First-principles data

## KLiS (P4/nmm, no. 129)
r2SCAN+rVV10 results
B_0: 32 GPa

## Mn4N3 (I4/mmm, no. 139)
r2SCAN results
B_0: 140 GPa

## LiHfPd (P4/nmm, no. 129)
r2SCAN results
B_0: 68 GPa

## DyVO3 (Pnma)
r2SCAN+U results
B_0: 202 GPa

## FeCo3B4 (Pm, no. 6)
r2SCAN results
B_0: 295 GPa

## CaTiGeO5 (C2/c, no. 15)
r2SCAN results
B_0: 123 GPa

## Cd4MnTe5 (I-4m2, no. 119)
r2SCAN+rVV10 results
B_0: 43 GPa

## ZnIrF6 (R-3, no. 148)
r2SCAN results
B_0: 39 GPa

## Ag2SnSeS2 (Cmc21, no. 36)
r2SCAN+rVV10 results
B_0: 53 GPa

## Si3As4 (P-43m, no. 215)
r2SCAN+rVV10 results
B_0: 68 GPa

## Mn3ZnC (Pm-3m, no. 221)
r2SCAN results
B_0: 121 GPa

## K3OCl (Pnma)
r2SCAN results
B_0: 23 GPa

## V2C (Pbcn, no. 60)
r2SCAN results
B_0: 260 GPa

## PbPr2Ge2S8 (Cc, no. 9)
r2SCAN results
B_0: 42 GPa

## hexagonal BaTcO3, no spin
r2SCAN results
B_0: 160 GPa

## Y2V2O7 (Fd-3m, no. 227)
r2SCAN+U results
B_0: 211 GPa